{"formula": "ordered Ga0.8Al0.2P", "sg": "R3m, #160", "xc": "PET-OMat-S (machine-learned potential)", "V/N [Å³/atom]": 20.9}
{"formula": "Co4NiSi10", "sg": "I4/mmm", "case": "-1% biaxial strain in the (110) plane", "xc": "PET-OMat-S (machine-learned potential)", "V/N [Å³/atom]": 12.8}